First-principles data

* glassy InGaZnO4, O atom (neighbours Ga at 1.84 Å (which has 4 O), In at 2.11 Å (5 O), In at 2.14 Å (5 O)), quenched structure 3, no defects, broadening of 1 eV, energy axis shifted so the ZnO peak matches experiment: r2SCAN with a full core hole (remark: not checked against measurements; a learned potential made the glass) maximum cross-section σ_max of the 1st of 3 O K-edge absorption peaks 0.69 Mb, X-ray absorption cross-section σ at the 2nd of 3 O K-edge peaks 0.90 Mb, σ_peak (O K-edge XAS, peak 3 of 3) 0.49 Mb